First-principles data

ThCr2Si2-type BaPd2As2 (space group I4/mmm)
functional: DFT-PBE
ρλ figure of merit for c-axis transport: 13.13 10⁻¹⁶ Ω m²

D022 TaAl3 (space group I4/mmm), at 16 GPa
functional: DFT-PBEsol
ρλ figure of merit for c-axis transport: 44.60 10⁻¹⁶ Ω m²

NbMo$_{2}$CN$_{2}$ (space group P3m1)
functional: DFT-PBE
ρλ figure of merit for c-axis transport: 17.59 10⁻¹⁶ Ω m²

Hf$_{2}$ZrC$_{3}$ (space group P-3m1)
functional: DFT-PBEsol
ρλ figure of merit for c-axis transport: 28.42 10⁻¹⁶ Ω m²

IrCuAl3 (space group P3m1), on the lattice of CoCuAl3
functional: DFT-PBEsol
ρλ figure of merit for c-axis transport: 24.37 10⁻¹⁶ Ω m²

WC-type NbN (space group P-6m2)
functional: DFT-PBEsol
ρλ figure of merit for c-axis transport: 76.54 10⁻¹⁶ Ω m²
energy per atom referenced to the P63/mmc structure: -32.57 meV per atom

Pd3AuInSn (space group P3m1)
functional: DFT-PBE
ρλ figure of merit for c-axis transport: 11.33 10⁻¹⁶ Ω m²

LiAs (space group P4/mmm)
functional: DFT-PBE
ρλ figure of merit for c-axis transport: 22.84 10⁻¹⁶ Ω m²

NbTa2CN2 (space group P-6m2)
functional: DFT-PBEsol
ρλ figure of merit for c-axis transport: 35.47 10⁻¹⁶ Ω m²

Pd$_{2}$LaGe$_{2}$ (space group I4/mmm), on the lattice of CaPd2Ge2
functional: DFT-PBEsol
ρλ figure of merit for c-axis transport: 8.422 10⁻¹⁶ Ω m²

TaSe$_{2}$ (space group P6$_{3}$/mmc), at 4 GPa
functional: PBE+D3(BJ)
ρλ figure of merit for c-axis transport: 29.64 10⁻¹⁶ Ω m²

MoTaSSe$_{3}$ (space group P3m1)
functional: PBE+D3(BJ)
ρλ figure of merit for c-axis transport: 297.8 10⁻¹⁶ Ω m²